Calculated properties

Q: What does LAK with a full core hole on r2SCAN geometries give for an O atom (of a hydroxyl; neighbours Ga at 1.87 Å (which has 5 O), Ga at 1.98 Å (5 O); H at 0.980 Å; 0.98 Å from the defect) at interstitial H (charge +1; as a hydroxyl; nearest metals Ga at 2.4 Å, Zn at 2.5 Å, Ga at 2.6 Å, Ga at 3.0 Å and Ga at 3.1 Å) in Ga-Zn-O in the amorphous phase (Ga:Zn at. ratio 2:1) (convolved with a 1 eV broadening function, energies calibrated on the observed peak of ZnO) (remark: such values missed their lab check; a learned potential made the glass)?
A: The O K-edge absorption onset at a cross section of 0.25 Mb is 534.03 eV, the O K-edge XAS centroid (528–548 eV) is 540.04 eV, the energy position of peak 1 of 3 in the O K-edge X-ray absorption near-edge structure is 535.4 eV, the E_peak (O K-edge XAS, 2nd of 3 peaks) is 540.3 eV and the energy of the 3rd of 3 peaks in the O K-edge XAS spectrum is 545.6 eV.

Q: What does ωB97M-V/SMD//B3LYP-D4 with 12 explicit outer waters give for [Ga(C9H6NO)(H2O)4]²⁺(aq) (octahedral, singlet, ligand bound by 1 phenolic O and 1 ring N; ligand, in any protonation state: 8-hydroxyquinolinate)?
A: The sum of IAO charges on the outer-shell water molecules is 0.62 e.

Q: What does transition-state theory with Eckart tunneling on ωB97M-V//ωB97X-D3(BJ) (ωB97X-V for some structures) give for the protolytic elimination of HCl from W(NH2)3Cl3 + NH3 to form W(NH2)4Cl2 in the gas phase (remark: this method missed its lab check on rates)?
A: The log₁₀[k∞(100 °C)/(cm³ molec⁻¹ s⁻¹)] is -17.0, the log₁₀[k∞(200 °C)/(cm³ molec⁻¹ s⁻¹)] is -16.1, the log₁₀[k∞(300 °C)/(cm³ molec⁻¹ s⁻¹)] is -15.6 and the log₁₀[k∞(400 °C)/(cm³ molec⁻¹ s⁻¹)] is -15.2.

Task: estimate the B2GP-PLYP-D3(BJ)//ωB97X-D3(BJ) result for the gas-phase dissociation Co(CO)(NO)(thf) → Co(NO)(thf) + CO (thf: tetrahydrofuran) (remark: not checked against measurements).
Answer: ΔE_diss(0 K) 1.09 eV

Task: estimate the ωB97M-V/C-PCM//B3LYP-D4 result for the aqueous cleavage of the Ge-O bond of Ge(GeH3)3-OGeH3 (a cluster model of germanium's native oxide) by HF with H3O⁺ (reactants plus 3 explicit H2O, preformed etchant complex conc. 1 M, associative mechanism) (remark: this method missed its lab check).
Answer: ΔG‡(TS1) vs. separated reactants (Ge–F formation + H transfer, 25 °C) 17.6 kJ/mol, ΔG(separated reactants → intermediate adduct) at 25 °C 14.0 kJ/mol and Gibbs energy ΔG of the post-reactive complex relative to the reactants at infinite separation (25 °C) 12.9 kJ/mol

Q: What does RPBE on rescaled r2SCAN geometries give for cleavage fracture on (0001) planes in hexagonal NbSi2 (niobium disilicide) (P6222, hexagonal) (C40 crystal, both fracture surfaces (Nb+Si)-terminated, layer spacing 2.19 Å at the cleavage plane) (remark: not checked against measurements; may be of another magnetic state)?
A: The Griffith work of fracture after relaxation in a 1×1 in-plane cell (both fracture surfaces together) is 4.22 J/m2, the ideal work of separation W_sep to create two unrelaxed surfaces is 4.35 J/m2 and the ideal cleavage strength (rigid separation, estimated at the opening where the r2SCAN stress peaks) is 34.0 GPa.

Task: estimate the PBEsol result for diffusion of Ru along the Rh(111)–TaN(0001) coincidence boundary, with Ta-terminated WC-type TaN (near-coincidence 16:13 cell, rotated through 13.9°, TaN layer under 1.5% and 1.5% in-plane strain) (remark: the same calculation in r2SCAN missed its lab check; an idealized interface).
Answer: energy difference between substitutional Ru and the most stable state of Ru there 0.00 eV and energy of the Ru–vacancy pair on the Rh lattice sites above the Ru ground-state configuration there 1.42 eV

Task: estimate the rev-vdW-DF2 result for O atom on the mixed Al/Ir-terminated IrAl(110) surface carrying 11.7 extra Al per nm² (surface cell area 1.02 nm²).
Answer: adsorbate net charge from Bader charge analysis -1.78 e, adsorbate-induced work function change -0.11 eV and highest harmonic wavenumber of the adsorbate 457 1/cm

Q: What does r2SCAN give for the 14 O atoms (those within 4 Å of the defect) at an O vacancy (charge +2; the missing O was bonded to 1 In, 1 Ga and 1 Zn; nearest metals In at 2.2 Å, Ga at 2.5 Å, Zn at 2.7 Å, Zn at 2.7 Å and In at 3.5 Å) in amorphous In-Ga-Zn-O (In:Ga:Zn = 3:2:1) (remark: not checked against measurements; a learned potential made the glass; without the cell's charged background, about 0.2 eV higher per unit of positive charge)?
A: The initial-state contribution to the mean oxygen 1s binding-energy shift from the same atoms in the absence of the defect is 0.15 eV.

Q: What does LAK on r2SCAN geometries give for a Zn atom (bonded to 4 O; 3.24 Å from the defect) at an O vacancy holding one H (charge -1; as H on metal; the missing O was bonded to 2 Ga and 2 Zn; nearest metals Ga at 1.7 Å, Zn at 2.1 Å, Ga at 2.3 Å, Zn at 2.4 Å and Zn at 2.8 Å) in Ga-Zn-O in the amorphous phase (Ga:Zn at. ratio 1:1) (remark: such values missed their lab check; a learned potential made the glass; it may ionize in a larger cell; metals trap two of the electrons; the sign means little, as η is near 1)?
A: The ⁶⁷Zn quadrupole coupling constant (C_Q) is -11.6 MHz.

Task: estimate the optB88-vdW//rev-vdW-DF2 result for the reaction Ni(iPr-amd)2* → Ni(CH3CH(CH3)NC(CH2)NCH(CH3)CH3)(iPr-amd)* + H* on Ni/Si-terminated NiSi(111) precovered with 7.8 Ni per nm² (1.54 nm² cell, iPr-amd: N,N'-diisopropylacetamidinate) (remark: the same calculation in rev-vdW-DF2 missed its lab check on clean surfaces' barriers; the surface itself rearranges; close to its periodic image, so may depend on the cell's size; the clean surface was searched harder than the layer; it binds differently on the clean surface).
Answer: change in apparent activation energy relative to the clean surface, both measured from the gas phase -1.17 eV

Task: estimate the r2SCAN+rVV10 result for HBr on Si(111) whose top Si atoms each carry one OH (coverage 0.87 per nm², reacted: split into Br (unbound) and H (on O), 1 Br-H bond opened) (remark: not checked against measurements; an idealized termination; other products may be lower).
Answer: reactive adsorption energy from the gas (negative if exothermic) -0.64 eV